Compound & System & Method & Remark & Mean tilt of the tails from the surface normal [degrees] \\
\hline
bare Cu(100) & ordered monolayer of the phosphonic acid C12H24F3O3P (R-PO(OH)2 → RPO3H* + ½ H2, R = 12,12,12-trifluorododecyl), 4.51 molecules per nm², 2 per cell & rev-vdW-DF2 & this kind of calculation missed its lab check; such tilts were far too large & 36.5 \\